hybrid DFT (HSE06) run on Ag3BiSe4 (I-42m) finished: enthalpy of formation = -0.13 eV per atom